Simulation summary

formula; symmetry; system; method; remark; substitution energy [eV]
InP; I-4m2; Pb substituting for In, under -0.5% of biaxial strain in the (001) plane, 1 in 16; GGA-PBE; doubtful; 1.31
SnGe2; P3m1; Si substituting for Ge (next to 4 Sn), 1 in 16; GGA-PBE; -; 0.21
tetragonal CaMnSi; No. 129; Ga replacing Si, sublattice concentration 1/8; r²SCAN; doubtful: it includes the strain energy of another functional's geometry; 0.45
trigonal HfPt2SeTe5; No. 156; Bi replacing Te (site 4 of 5), sublattice concentration 1/20; optB88-vdW; doubtful: it includes the strain energy of another functional's geometry; 0.07
orthorhombic GeSiO4; No. 65; N replacing O (next to 2 Ge and 1 Si), sublattice concentration 1/16; r²SCAN; -; 4.47
YScInN3; Cm; S substituting for N (site 2 of 6), 1 in 12; GGA-PBEsol; -; 1.11
orthorhombic AsSbSe3; No. 62; Si replacing Sb, sublattice concentration 1/8; r²SCAN+rVV10; doubtful: it includes the strain energy of another functional's geometry; 0.76
hexagonal SnMoS4; No. 187; Sc replacing Sn, (0001)-oriented, in-plane biaxial strain of -2%, 1 of 4 sites doped; PET-OMat-S (machine-learned potential); doubtful: it includes the strain energy of another functional's geometry; -3.99